Computed values

TiN(111), with a full layer of O in the places of the next N, and H on one O in three versus amorphous SiO2 with 4.1 OH per nm², initial uptake of (1,3-cyclohexadiene)(p-cymene)ruthenium with no inhibitor, precursor at 10 Pa by transition-state theory on rev-vdW-DF2//r²SCAN+rVV10 (no better than guessing on published processes) (remark: this method missed its lab check on sticking probabilities; first steps on ideal surfaces, not a film's selectivity; one patch of a glass that a learned potential made; the limits are for a further step that takes 1 s or no time; the slab has a lower form; this approach missed its lab check on selectivity; uptake on SiO2 may be too low) -> lower limit of log10 of the uptake rate on oxidised TiN over that on SiO2 (150 °C) -11.1, lower limit of log10 of the uptake rate on oxidised TiN over that on SiO2 (250 °C) -8.5, lower limit of log10 of the uptake rate on oxidised TiN over that on SiO2 (350 °C) -6.7, upper limit of log10 of the uptake rate on oxidised TiN over that on SiO2 (150 °C) 3.2, upper limit of log10 of the uptake rate on oxidised TiN over that on SiO2 (250 °C) 5.4, upper limit of log10 of the uptake rate on oxidised TiN over that on SiO2 (350 °C) 6.2